First-principles data

Q: What does rev-vdW-DF2 give for hfac ligand decomposition on Cu(111) (hfac* → CF$_2$C(O)CHC(CF$_3$)O* + F*) (hfac: hexafluoroacetylacetonate)?
A: The C-F distance in the transition state (breaking bond) is 1.93 Å, the magnitude of the transition state's imaginary frequency (rigid slab) is 327 cm-1, the net Bader charge on the adsorbate in the transition state is -1.46 e and the zero-point correction to the forward barrier is -0.07 eV.

Q: What does rev-vdW-DF2 give for CF$_4$(ads) → CF$_3$(ads) + F(ads) on the Ir(211) surface (remark: the barrier may be too low, as DFT didn't follow the whole path)?
A: The C-F distance in the transition state (breaking bond) is 2.34 Å, the magnitude of the transition state's imaginary frequency (rigid slab) is 69 cm-1, the net Bader charge on the adsorbate in the transition state is -0.45 e and the zero-point correction to the forward barrier is -0.09 eV.

Task: estimate the rev-vdW-DF2 result for F atom transfer from adsorbed CCCC(CF)O to the Al-terminated θ-CuAl$_2$(001) surface, leaving CCCC(C)O* (remark: the surface itself rearranges).
Answer: C-F distance in the transition state (breaking bond) 1.82 Å, magnitude of the transition state's imaginary frequency (rigid slab) 249 cm-1, net Bader charge on the adsorbate in the transition state -4.10 e and zero-point correction to the forward barrier -0.04 eV

Task: estimate the rev-vdW-DF2 result for CF$_3$CO(ads) → CF$_2$CO(ads) + F(ads) on the Ru(0001) surface.
Answer: C-F distance in the transition state (breaking bond) 2.00 Å, magnitude of the transition state's imaginary frequency (rigid slab) 294 cm-1, net Bader charge on the adsorbate in the transition state -1.05 e and zero-point correction to the forward barrier -0.05 eV